Simulation summary

formula & symmetry & case & theory & energy margin of the topological classification (G0W0) [eV] & E$_{inv}$ (G0W0, negative for inverted bands) [eV] \\
\hline
AgHg2InSe4 & I-42m & start: r²SCAN & G0W0's levels and their symmetry (from r²SCAN, with HSE06's spin-orbit coupling) & 0.07 & 0.07 \\
SnIrTe & P2$_1$/c & start: r²SCAN & G0W0's levels and their symmetry (from r²SCAN, with HSE06's spin-orbit coupling) & 1.14 & 1.14 \\